Computed values

1. Ir (fcc) sigma-3 (112)[1-10] symmetric tilt grain boundary containing Sn, Ir substitutional site, 1.4 Å off the boundary plane, 1 solute/0.72 nm²: r²SCAN (remark: this method missed its lab check) solute binding energy relative to a substitutional site in bulk Ir, negative if bound -0.23 eV